Calculated properties

[transition-state theory on rev-vdW-DF2//r2SCAN+rVV10] amorphous SiO2 with 4.1 OH/nm², tricarbonyl(trimethylenemethane)ruthenium adsorbed on a full inhibitor layer of trimethoxy(propyl)silane (bound by Si(nPr)(OMe)3 + H* → SiC5H13O2* + CH4O; 2.8 per nm²), less one molecule per cell,, surface cell area 1.45 nm² (remark: not checked against measurements; one patch of a glass that a learned potential made; the slab has a lower form; with estimated vibrations): Arrhenius E_des for intact molecular desorption at 250 °C = 0.66 eV, decadic logarithm of the molecular desorption rate constant in s⁻¹ at 150 °C = 9.7, decadic logarithm of the molecular desorption rate constant in s⁻¹ at 250 °C = 11.2, decadic logarithm of the molecular desorption rate constant in s⁻¹ at 350 °C = 12.2
[transition-state theory on ωB97M-V//r2SCAN+rVV10] amorphous Al2O3 with 7.2 OH/nm², HCOOH adsorbed, surface cell area 1.11 nm² (remark: not checked against measurements; includes a surface proton's move; one patch of a glass that a learned potential made; the slab has a lower form): Arrhenius E_des for intact molecular desorption at 250 °C = 1.17 eV, decadic logarithm of the molecular desorption rate constant in s⁻¹ at 150 °C = 3.7, decadic logarithm of the molecular desorption rate constant in s⁻¹ at 250 °C = 6.3, decadic logarithm of the molecular desorption rate constant in s⁻¹ at 350 °C = 8.1, decadic logarithm of the molecular desorption rate constant in s⁻¹ at 450 °C = 9.4
[transition-state theory on optB88-vdW//r2SCAN+rVV10] bare W(110), ZrCl4 adsorbed, 1.13 nm² cell (remark: not checked against measurements; the adsorbed molecule has a nearly broken bond): Arrhenius E_des for intact molecular desorption at 250 °C = 2.79 eV, decadic logarithm of the molecular desorption rate constant in s⁻¹ at 150 °C = -15.6, decadic logarithm of the molecular desorption rate constant in s⁻¹ at 250 °C = -9.2, decadic logarithm of the molecular desorption rate constant in s⁻¹ at 350 °C = -4.9, decadic logarithm of the molecular desorption rate constant in s⁻¹ at 450 °C = -1.8
[transition-state theory on ωB97M-V//r2SCAN+rVV10] β-Si3N4(0001) with 6.0 OH and 6.0 NH per nm², tetrakis(dimethylamido)hafnium adsorbed on a full inhibitor layer of (dimethylamino)trimethylsilane (bound by SiMe3(NMe2) + H* → SiC3H9* + C2H7N; 2.0 per nm²), less one molecule per cell,, 1.50 nm² cell (remark: not checked against measurements; the slab has a lower form; with estimated vibrations): Arrhenius E_des for intact molecular desorption at 250 °C = 1.36 eV, decadic logarithm of the molecular desorption rate constant in s⁻¹ at 150 °C = 3.7, decadic logarithm of the molecular desorption rate constant in s⁻¹ at 250 °C = 6.8, decadic logarithm of the molecular desorption rate constant in s⁻¹ at 350 °C = 8.8